Simulation summary

With TASK, we obtain for a V_N–2H complex near the interface of SiO$_2$ on the polar GaN faces (1.3 Å deep in GaN, interface 1, Ga-face (0001) GaN/SiO$_2$) (remark: one site in one model; the passivant doesn't stay bonded at the defect; the defect moves or rebonds away from this site; includes a wider rearrangement of the stack; its depth differs with its charge; the same calculation in HSE06 missed its lab check) an ε(+5/+1) − E$_{VBM}$, GaN of 0.86 eV. With PBEsol on HSE06 geometries, we obtain for the S$_{O}$–S$_{O}$ center in α-quartz silicon dioxide (charge +1, spin 1/2, about C2 symmetry, nucleus: O with 2 Si at 1.59 to 1.63 Å, 3.17 Å from the atom with the most spin, mean of 2 alike) an a$_{iso}$(¹⁷O) of -0.37 MHz, an axial component of the ¹⁷O hyperfine tensor, (A∥ − A$_{iso}$)/2 of -0.96 MHz, a ¹⁷O quadrupolar coupling constant C$_Q$ of -5.11 MHz and a site spin magnetisation (Voronoi-cell integration) of 0.005 electrons. With HSE06 on r2SCAN geometries, we obtain for a Ga atom (neighbours O at 1.84, 1.88 and 1.95 Å; H at 1.54 Å; nearest metal Zn at 2.86 Å; 1.54 Å from the defect) at an O vacancy holding one H (charge -1; as H on metal; the missing O was bonded to 2 Ga and 1 Zn; nearest metals Ga at 1.7 Å, Zn at 1.9 Å, Ga at 2.5 Å, Zn at 3.2 Å and Ga at 3.3 Å) in a-InGaZnO (In:Ga:Zn = 1:3:6) (remark: such values missed their lab check; a learned potential made the glass; it may ionize in a larger cell; metals trap two of the electrons, and in HSE06 such forms are almost never as stable as charge +1) a ⁷¹Ga quadrupolar coupling constant C_Q of -30.0 MHz and an electric-field-gradient (EFG) asymmetry η of 0.48. Calculations on a single Ir adatom on Al(111) under 3% of biaxial tension with transition-state theory on RPBE (remark: not checked against measurements; the adatom is metastable, as it's lower once it enters or rearranges the surface; it's partly embedded in the top layer; the prefactor is assumed, and may be tenfold off; only a scale, as the barrier is under 3 kT) yield an adatom-surface atom exchange rate per path at 25 °C of 4e+12 s⁻¹, an adatom-surface atom exchange rate per path at 100 °C of 5.5e+12 s⁻¹, an adatom-surface atom exchange rate per path at 250 °C of 8.5e+12 s⁻¹ and an adatom-surface atom exchange rate per path at 400 °C of 1.2e+13 s⁻¹. Calculations on the La$_{Zr}$–H$_{i}$ center in zircon (ZrSiO$_4$) (ground-state configuration in each charge state) with r2SCAN meta-GGA (remark: not checked against measurements) yield an algebraically smallest eigenvalue of P$_{ij}$, the elastic dipole tensor, in the 0 charge state (positive if the crystal expands) of 22.8 eV, an intermediate principal elastic dipole component, charge 0 (sign convention: positive = expansive) of 25.8 eV and a maximum eigenvalue of the elastic dipole tensor P$_{ij}$ for q = 0 (positive = expansive) of 30.2 eV. Calculations on HF$_2$⁻-mediated Ga–N bond scission in the GaN model cluster GaF$_2$(H$_2$O)-NHGa(OH)$_2$(H$_2$O) in water (3 extra explicit H2O, [etchant] = 1 M, incoming ligand coordinates to the metal first) with ωB97M-V/C-PCM//B3LYP-D4 (remark: this method missed its lab check; includes the metal's uptake of water; the metal may hold too few waters; forms with a further bridge, which can be much lower, were left out) yield a ΔG(separated reactants → reactant complex) at 25 °C of -5.8 kJ/mol, a first transition-state free energy referenced to the reactants at infinite separation (gallium–fluorine bond formation, 25 °C) of 22.9 kJ/mol, a ΔG for forming the first intermediate, with the bond unbroken and a new non-water ligand on the metal, from the separate reactants at 25 °C of -36.0 kJ/mol, a Gibbs free energy of TS2 (Ga–F bond formation) relative to the separated reactants at 25 °C of 5.8 kJ/mol, a second-intermediate free energy referenced to the free reactants (bond not yet broken, entering group other than water bonded to the metal, 25 °C) of -43.2 kJ/mol and a free energy of the product complex with respect to the isolated reactants at 25 °C of -43.9 kJ/mol. Calculations on the point defect Ti$_{Hf}$ in hafnium orthosilicate (space group I4$_1$/amd) (charge -1, spin 1/2, about D2d symmetry, nucleus: Si with 4 O at 1.61 to 1.63 Å, 2.97 Å from the atom with the most spin, mean of 2 alike) with PBEsol on HSE06 geometries (remark: the isotropic part lacks core polarization) yield a ²⁹Si Fermi contact term of -0.53 MHz and a silicon-29 dipolar hyperfine coupling constant (A∥ − A$_{iso}$)/2 of -0.53 MHz. With DD-PBE0 on HSE06 geometries, we obtain for the C$_{O}$–La$_{Zr}$ center in monoclinic zirconium dioxide (space group P2$_1$/c) (charge 0, spin 1/2, on the O site with 4 Zr at a mean 2.21 Å, about C1 symmetry, nucleus: O with 4 Zr at 2.20 to 2.24 Å, 2.72 Å from the atom with the most spin) an a$_{iso}$(¹⁷O) of -4.64 MHz, an axial component of the ¹⁷O hyperfine tensor, (A∥ − A$_{iso}$)/2 of -2.25 MHz, a ¹⁷O quadrupolar coupling constant C$_Q$ of 0.69 MHz and a site spin magnetisation (Voronoi-cell integration) of 0.013 electrons.